[r²SCAN+rVV10] CsRb2PuCl8 (P2/m): magnetic moment per atom = 0.0 μ_B/atom
[r²SCAN with spin–orbit coupling] Co9HfTa2 (R-3m): orbital moment μL of Hf for spins parallel to the c axis = -0.036 μ_B, m_orb(Hf) for M ∥ a = -0.047 μ_B
[r²SCAN+rVV10 with HSE06 band edges] Ag2CdGeSe2Te2 (C2), Mn(Ge), Δμ at the growth limit of lowest defect ΔHf (remark: further charges may be stable): formation energy (EF = Eg/2) = 1.20 eV
[r²SCAN] O16P4Sb3Sn (Pm): calculated energy gap = 1.2 eV
[r²SCAN] La2Rh4AuGe3 (P-4m2): magnitude of the Au quadrupole coupling constant = 15.5 MHz, maximum gold nuclear quadrupole resonance (NQR) frequency = 7.76 MHz
[r²SCAN with spin–orbit coupling] SrAg6F8 (R-3) (remark: The undoped crystal's own electrons and holes change the coefficient by 10 μV/K or more up to 10¹⁸ per cm³ at 600 K and up to 10¹⁹ at 900 K, and the second set's often at heavier doping and lower temperature too. Those values, of which some even have their sign reversed, hang on the gap, and on giving electrons and holes the same relaxation time. r2SCAN usually makes a gap too narrow. HSE06 gives these bands a gap of 2.39 eV; The holes are so heavy that they may hop rather than move in bands, which the calculation assumes): undoped electrical conductivity over relaxation time along the a axis at 600 K = 0.00035 ×10¹⁸ per Ω m s, undoped electrical conductivity over relaxation time along the c axis at 600 K = 0.00034 ×10¹⁸ per Ω m s
[r²SCAN with HSE06 band edges] yttrium cyanamide (Y2(CN2)3) (R-3c), N(i), atomic chemical potentials pinned by the products of host decomposition (remark: further charges may be stable): defect formation energy ΔHD,q (q = +1, EF = EV) = 0.65 eV
[r²SCAN with spin–orbit coupling] Ag3RbS2 (C2/m) (remark: The undoped crystal's own electrons and holes change the coefficient by 10 μV/K or more up to 10¹⁸ per cm³ at 600 K and up to 10¹⁹ at 900 K, and the second set's often at heavier doping and lower temperature too. Those values, of which some even have their sign reversed, hang on the gap, and on giving electrons and holes the same relaxation time. r2SCAN usually makes a gap too narrow. HSE06 gives these bands a gap of 1.15 eV): undoped thermopower at room temperature with ∇T along the direction of best electrical conduction = -45 μV K⁻¹
[HSE06] Ba2Si (Pnma), interstitial Si (remark: further charges may be stable): (+2/+1) charge transition level above the VBM = 0.06 eV, (+2/+1) charge transition level below the CBM = 0.24 eV
[HSE06 with spin–orbit coupling] orthorhombic dicalcium silicide, holes: Seebeck coefficient α for a doping density of 1e+21/cm³ at room temperature = 21 μV K⁻¹
[r²SCAN with HSE06 band edges] barium orthoarsenate (Ba3(AsO4)2) (R-3m), La(Ba), Wyckoff site 3a, (x, y, z) = (0, 0, 0), atomic chemical potentials minimizing the defect formation energy: formation energy (EF = Eg/2) = 0.23 eV
[r²SCAN+rVV10] AuK5P2 (P63/mmc), 197Au Mössbauer spectrum: quadrupolar splitting for Au = -6.77 mm/s, electric field gradient Vzz at Au = -63.8 ×10²¹ V/m², electric field gradient asymmetry η at the gold nucleus = 0.00
[r²SCAN+U] Mn2NbO8Pa (P1): unsigned on-site spin magnetic moment (Mn, w/ SOC) = 3.27 μ_B
[r²SCAN] AsMn2N2Sr (P-1): nitrogen 2p occupation number per atom = 4.3, occupied N 2p band center relative to the valence band maximum = -4.12 eV
[r²SCAN with spin–orbit coupling] Cu2RbTaTe4 (Ama2) (remark: The undoped crystal's own electrons and holes change the coefficient by 10 μV/K or more up to 10¹⁸ per cm³ at 900 K, and the second set's often at heavier doping and lower temperature too. Those values hang on the gap, and on giving electrons and holes the same relaxation time. r2SCAN usually makes a gap too narrow. HSE06 gives these bands a gap of 1.70 eV): undoped electrical conductivity over relaxation time along the a axis at 600 K = 5e-05 ×10¹⁸ per Ω m s, undoped conductivity σ along lattice vector b divided by scattering time τ at 600 K = 1.5e-05 ×10¹⁸ per Ω m s, undoped electrical conductivity over relaxation time along the c axis at 600 K = 3.5e-05 ×10¹⁸ per Ω m s
[r²SCAN] IrLaO6Sr (P-31c): T_Curie = 151 K, spin wave stiffness D = 196 meV Å², exchange stiffness parameter = 1.1 pJ/m
[r²SCAN+rVV10] Hg2S6TaV2 (P-1): electric field gradient Vzz at Hg = 22.4 ×10²¹ V/m², electric field gradient asymmetry η at the mercury nucleus = 0.95, magnitude of the Hg quadrupole coupling constant = 210 MHz, maximum mercury nuclear quadrupole resonance (NQR) frequency = 120 MHz
[HSE06 with spin–orbit coupling] InGa5As4 (R3m), holes: Seebeck coefficient α for a doping density of 1e+20/cm³ at 900 K = 0 μV K⁻¹
[r²SCAN with spin–orbit coupling] enstatite (magnesium metasilicate), holes (remark: The holes are so heavy that they may hop rather than move in bands, which the calculation assumes): maximum S²σ/τ at room temperature = 7.5 ×10¹⁰ W/(m K² s), maximum S²σ/τ at 600 K = 8.6 ×10¹⁰ W/(m K² s), maximum S²σ/τ at 900 K = 8.1 ×10¹⁰ W/(m K² s)
[r²SCAN+rVV10] trigonal GeO2(10-11) grown on orthorhombic SrV2O6(001): work per unit area to separate the interface into two free surfaces = 0.87 J/m2, interface dipole Δ = 0.42 eV
[r²SCAN] Al3AuLa2 (P63/mmc): electric field gradient Vzz at Au = -0.16 ×10²¹ V/m², electric field gradient asymmetry η at the gold nucleus = 0.00
[r²SCAN+rVV10] TcSCl3 (P-1): magnetic moment per atom = 0.0 μ_B/atom
[r²SCAN+rVV10 with HSE06 band edges] Pnma Bi2S3(100) on P31c Si3N4(10-10): CBO (film − the substrate) = -4.62 eV
[r²SCAN] As2AuCa2 (C2/m), 197Au Mössbauer spectrum: quadrupolar splitting for Au = 4.80 mm/s, electric field gradient Vzz at Au = 45.1 ×10²¹ V/m², electric field gradient asymmetry η at the gold nucleus = 0.16
[r²SCAN with spin–orbit coupling] CoHfMgPt (F-43m): m_orb(Pt) for M ∥ a = 0.008 μ_B
[r²SCAN] AuLa2Zn16 (R3m): electric field gradient Vzz at Au = -4.90 ×10²¹ V/m², electric field gradient asymmetry η at the gold nucleus = 0.00, magnitude of the Au quadrupole coupling constant = 64.8 MHz, maximum gold nuclear quadrupole resonance (NQR) frequency = 32.4 MHz
[r²SCAN with spin–orbit coupling] Ba2Cu2O5 (Pna21) (remark: The undoped crystal's own electrons and holes change the coefficient by 10 μV/K or more up to 10¹⁹ per cm³ at 900 K, and the second set's often at heavier doping and lower temperature too. Those values, of which some even have their sign reversed, hang on the gap, and on giving electrons and holes the same relaxation time. r2SCAN usually makes a gap too narrow; The holes are so heavy that they may hop rather than move in bands, which the calculation assumes): undoped electrical conductivity over relaxation time along the a axis at 600 K = 7.4e-05 ×10¹⁸ per Ω m s, undoped conductivity σ along lattice vector b divided by scattering time τ at 600 K = 1.9e-05 ×10¹⁸ per Ω m s
[r²SCAN] La2Ir4ZnGa3 (P-4m2): electric field gradient asymmetry η at the lanthanum nucleus = 0.91
[r²SCAN] AuLa2Ni4P3 (P-4m2): electric field gradient Vzz at Au = 13.9 ×10²¹ V/m², electric field gradient asymmetry η at the gold nucleus = 0.00
[r²SCAN] FeMgPt2 (P4/mmm): electric field gradient Vzz at Pt = 11.1 ×10²¹ V/m², electric field gradient asymmetry η at the platinum nucleus = 0.00
[HSE06] Ba5Se4S (Immm), interstitial Se: (+2/0) charge transition level above the VBM = 0.23 eV, (0/-2) charge transition level above the VBM = 2.56 eV, (0/-2) charge transition level below the CBM = 0.28 eV
[r²SCAN] AuGa8Pd2 (C2/m), 197Au Mössbauer spectrum: quadrupolar splitting for Au = -1.33 mm/s, electric field gradient Vzz at Au = -12.4 ×10²¹ V/m², electric field gradient asymmetry η at the gold nucleus = 0.25